First-principles data

With r2SCAN+rVV10//rev-vdW-DF2, we obtain for the reaction Hf(NH)Cl2* → HfCl2* + NH* on Hf/N-terminated HfN(100) (remark: the same calculation in rev-vdW-DF2 missed its lab check) an activation energy from the adsorbed reactant of 2.16 eV.

Calculations on polar orthorhombic (Pca21) HfO2 with Y on 12.5% of the cation sites and compensating vacancies on 3.12% of the O sites (film orientation (001), biaxial strain 0%, one Hf28Y4O62 SQS, switching path: uniform, via Pbcm, oxygen through the cation planes) with r2SCAN+rVV10 (remark: this method missed its lab check; real films switch at far lower fields) yield an E_c (intrinsic, max. path slope, forward) of 21.7 MV/cm and a homogeneous-switching coercive field from the path's steepest slope, backward of 31.0 MV/cm.

Calculations on SiHBr_ads → SiH_ads + Br_ads on silicon-terminated Mo5Si3(110) with harmonic transition-state theory on RPBE//rev-vdW-DF2 yield a base-10 logarithm of the forward reaction rate constant in s⁻¹ at 200 °C of 5.6, a base-10 logarithm of the forward reaction rate constant in s⁻¹ at 300 °C of 6.8, a base-10 logarithm of the forward reaction rate constant in s⁻¹ at 400 °C of 7.6 and a log10(k_rev/s⁻¹) at 300 °C, per site at unit coverages of 4.2.

With r2SCAN+rVV10, we obtain for Mo on Si's site near the interface of amorphous SiO2 on monolayer MoS2 (6.9 Å into the amorphous SiO2 from interface 2, at a site bonded to 4 O) (remark: one site in one model; the same calculation in HSE06 missed its lab check) a defect level (+1/0) above the valence band edge of monolayer MoS2 of 0.48 eV.

With RPBE, we obtain for intragranular diffusion of B in bulk Ir (remark: the same calculation in r2SCAN missed its lab check) a relative energy of substitutional B, referenced to the most stable B state there of 0.68 eV and an energy penalty for interstitial occupancy by B relative to its most stable state there of 0.00 eV.

With GGA-PBEsol, we obtain for N diffusion along the [1-210] symmetric tilt boundary with a (10-12) boundary plane in hcp Ru (remark: the same calculation in r2SCAN missed its lab check) an Arrhenius activation energy for diffusion along [1-210], including any point-defect formation term of 0.78 eV, an Arrhenius activation energy for diffusion along [10-1-1], including any point-defect formation term of 2.01 eV, an activation energy difference relative to bulk diffusion, along the easiest direction of -0.29 eV and an activation energy in the easiest direction minus the bulk value, plus the segregation energy of -1.35 eV.

Calculations on the phosphorus-yttrium pair (PGe–YGe) in hexagonal germanium oxide (charge 0, C1 symmetry, local vibrational mode: the 8th highest of 9, mostly of atoms other than the defect's P, in a phonon gap) with r²SCAN yield a fraction of the mode's kinetic energy on one O atom 1.49 Å from the defect P atom of 0.42, a mode kinetic energy fraction on O at 1.56 Å from the defect P atom (higher value of 2 such neighbors) of 0.14, a fractional contribution to the mode's kinetic energy from the smaller contributor of 2 oxygen atoms 1.56 Å from the defect's phosphorus of 0.11, a proportion of the vibrational mode's kinetic energy localised on the phosphorus of the defect of 0.08, a fraction of the mode's kinetic energy on one O atom 1.54 Å from the defect P atom of 0.06 and a mode KE fraction on one nearby Y of 0.05.

With TASK, we obtain for a Ga-site vacancy close to the Al2O3/In0.5Ga0.5As(110) interface (interface 1 (Al2O3 on the upper (110) face of In0.5Ga0.5As), 5.0 Å into In0.5Ga0.5As, bonded to 4 As) (remark: one site in one model; a metastable level in HSE06; includes a wider rearrangement of the stack; not converged with the cell's size; the same calculation in HSE06 missed its lab check) a thermodynamic charge transition level ε(-2/-3) referenced to the In0.5Ga0.5As valence band maximum of 0.21 eV.

With RPBE//r2SCAN+rVV10, we obtain for the reaction N-H* + Ti(OiPr)4 → N-Ti(OiPr)3* + iPrOH (first ligand exchange) on AlN(10-10), with one NH2 on each top Al and one H on each top N (0.93 nm² cell) (remark: r2SCAN+rVV10 missed its lab check on barriers; crowded by its periodic images) an activation energy E_a measured from the adsorbed state of 2.04 eV, a TS energy relative to isolated reactants of 2.63 eV and a back-reaction barrier from the surface-bound products of 0.17 eV.

Calculations on the second transition state in the aqueous cleavage of the Si-Sb bond of Si(OH)3-SbH2 (a cluster model of antimony-doped silicon) by HF2⁻ (3 further explicit waters, etchant at 1 mol/L, associative path; at this point: Si-Sb breaks) with B3LYP-D4/C-PCM yield a Si–Sb(leaving group) distance of 3.137 Å and an imaginary frequency (absolute value) of 82 cm⁻¹.

Calculations on the nitrogen-sulfur pair (NO–SO) in alpha-quartz silicon dioxide (most stable geometry for each charge state) with r²SCAN (remark: not checked against measurements) yield a relaxation volume of the defect with charge 0 of 20.5 Å^3.

Calculations on an O atom (bonded to 3 In and 1 Ga; 3.79 Å from the defect) (the lower in coupling of 2 such) at interstitial H (charge +1; as a hydroxyl; nearest metals In at 2.5 Å, In at 2.6 Å, In at 2.8 Å, Ga at 2.8 Å and In at 3.1 Å) in In-Ga-O in the amorphous phase (In:Ga at. ratio 2:1) with r²SCAN (remark: such values missed their lab check; a learned potential made the glass; the sign means little, as η is near 1) yield a NQCC C_Q for ¹⁷O of -1.80 MHz and an asymmetry η_Q of the quadrupole coupling tensor of 0.90.

With r2SCAN-D4//ωB97X-D3(BJ), we obtain for the reactant complex of the gas-phase protolysis Ir(acac)(cod) + CH3CH(CH3)OH → Ir(CH3CH(CH3)O)(cod) + Hacac (singlet; Hacac: acetylacetone (enol), acac: acetylacetonate, cod: 1,5-cyclooctadiene) (remark: not checked against measurements) a H − H(separated reactants) at 298 K of -32.4 kJ mol⁻¹.

Calculations on an In atom (bonded to 5 O at 2.04 to 2.24 Å) in amorphous 1:3:2 indium-gallium-zinc oxide (sample 8, generated by quenching, no defect introduced) with r2SCAN with semicore states (remark: such values missed their lab check, which had only other elements; a learned potential made the glass) yield a C_Q(¹¹⁵In) of 289 MHz.

Calculations on the boron-oxygen pair (BSi–ON) in sinoite (disilicon dinitride oxide) (charge 0, C1 symmetry, local vibrational mode: the 2nd highest of 2, in a phonon gap) with HSE06 at r2SCAN's lattice (remark: its lab check passed, but had no case like this; may lie within the host's longitudinal optical band) yield a harmonic vibrational frequency of 814 cm⁻¹.

With r2SCAN+rVV10, we obtain for the removal of one surface atom as SiCl2(g) on Si(111)-(2×2) with adatoms and rest atoms and 3.9 HCl nm⁻² adsorbed on the initially clean surface (1.53 nm² supercell) (remark: not checked against measurements; a rebuilt layer, which a real surface needn't reach; an upper bound) a removal energy of the most easily removed site found, with surface species providing any ligands of 4.88 eV.

With GGA-PBEsol, we obtain for Mg and Si co-doped wurtzite GaN (8.33% and 8.33% of cation sites, respectively) (Ga40Mg4Si4N48 SQS (one configuration), (0001) film strained biaxially by -2%, homogeneous +P to -P or reverse switching through the layered hexagonal structure) (remark: the same calculation in r2SCAN+rVV10 missed its lab check; real films switch at far lower fields) an E_c (intrinsic, max. path slope, forward) of 49.2 MV/cm and a homogeneous-switching coercive field from the path's steepest slope, backward of 49.0 MV/cm.

With LC-ωPBE-D3(BJ)/SMD//B3LYP-D4, we obtain for the Si(OH)3-NHSi(NH2)3 + H3O⁺ acid hydrolysis reaction in water (Si–N cleavage, silicon nitride cluster model) (associative pathway, 3 additional explicit waters, etchant concentration 1 mol/L) (remark: this method missed its lab check; the change with temperature is unreliable; ωB97M-V's Si-N barriers are far below those from measured etch rates) a per-bond log10 TST rate (rate in s⁻¹) for 1 M etchant at T = 80 °C of 4.8 and a per-bond log10 TST rate (rate in s⁻¹) for 1 M etchant at T = 160 °C of 5.7.

Calculations on an O atom (bonded to 1 In and 2 Ga; to 2 In and 2 Ga without the defect; 1.75 Å from the defect) at interstitial H (charge -1; as a hydroxyl; nearest metals Ga at 2.3 Å, Ga at 2.5 Å, Ga at 2.5 Å, Ga at 2.6 Å and In at 3.0 Å) in amorphous In-Ga oxide (In:Ga = 1:2) with LAK on r2SCAN geometries (remark: such values missed their lab check; a learned potential made the glass; metals trap two of the electrons, and in HSE06 such forms are almost never as stable as charge +1; includes a lasting rearrangement of the glass) yield a NQCC C_Q for ¹⁷O of 3.70 MHz.

Calculations on the water-phase oxidation of Si-Si in the silicon model cluster SiF3-SiH3 by peroxyacetic acid with HF (stepwise oxidation mechanism, with 3 additional explicit waters, etchant as a preformed complex at 1 M) with ωB97M-V/C-PCM//B3LYP-D4 (remark: this method missed its lab check; the change with temperature is unreliable) yield a log₁₀(k_TST/s⁻¹) per bond (80 °C, [preassociated etchant] = 1 M) of 2.5.

Calculations on the tungsten-vacancy pair (WIn–VIn) in indium gallium zinc oxide [P2/m, monoclinic] (Ga and Zn ordered in rows, charge -1, spin 1/2, on the In site with 6 O at a mean 2.19 Å and the In site with 6 O at a mean 2.19 Å, about C1 symmetry, nucleus: O with 1 W at 2.03 Å, 1 Zn at 2.03 Å and 2 In at 2.21 to 2.22 Å, 2.03 Å from the atom with the most spin) with r2SCAN on HSE06 geometries (remark: sensitive to the k-mesh; in a test radical the isotropic part was over 25% off the all-electron value) yield a ¹⁷O hyperfine coupling (A_xx + A_yy + A_zz)/3 of -12.0 MHz and an anisotropic ¹⁷O hyperfine coupling constant b (A∥ = a + 2b) of -3.89 MHz.

Calculations on a Cl atom (in Cl2Mo; bonded to Mo) of reacted MoCl5 (split into Cl2Mo (on Ta) and 3 × Cl (on Ta)) on bare θ-TaN(0001), ending in Ta (1.12 nm⁻² coverage) with r2SCAN ΔSCF on r2SCAN+rVV10 geometries (remark: not checked against measurements; the surface is metastable, as it has a lower form; other products may be lower) yield a BE(Cl 2p3/2) + Φ(adsorbate-free surface) − BE(Cl 2p3/2, Cl bonded to H in HCl gas) of -4.40 eV, a Cl 2p3/2 BE shift, initial-state part (adsorbate-free surface WF added, reference: Cl bonded to H in gas-phase HCl) of -0.57 eV and a Cl 2p3/2 BE shift due to final-state effects, referenced to Cl bound to H in HCl vapor (WF of the adsorbate-free surface added to the BE) of -3.83 eV.

Calculations on the reaction Ge-H* + Ti(OiPr)4 → Ge-OiPr* + TiH(OiPr)3 (ligand's swap with surface hydrogen) on germanium (100)-(2×1) surface, dimer dangling bonds each saturated by one H (1.28 nm² supercell) with r2SCAN+rVV10 (remark: not checked against measurements) yield an adsorption energy before reaction (negative if bound) of -0.78 eV, a reaction energy ΔE, separated reactants → separated products of 1.35 eV, an energy of reaction from isolated reactants to isolated products, at the best site identified of 1.24 eV, a reaction energy excluding product desorption (separated reactants to adsorbed products) of 0.39 eV and a desorption energy of the volatile product of 0.96 eV.

With r²SCAN, we obtain for an O atom (bonded to 2 In, 1 Ga and 1 Zn; 2.81 Å from the defect) at interstitial H (charge -1; as a hydroxyl; nearest metals Zn at 2.4 Å, Ga at 2.4 Å, Zn at 2.4 Å, Zn at 2.7 Å and Ga at 3.1 Å) in amorphous 2:1:3 indium-gallium-zinc oxide (remark: not checked against measurements; a learned potential made the glass; it may ionize in a larger cell; metals trap two of the electrons, and in HSE06 such forms are almost never as stable as charge +1; without the cell's charged background, about 0.2 eV higher per unit of positive charge; with the core hole its sign may differ) an initial-state O 1s core-level binding energy shift relative to the O average in the defect-free film of 0.14 eV and an initial-state ΔBE(O 1s) vs. the same atom without the defect of 0.18 eV.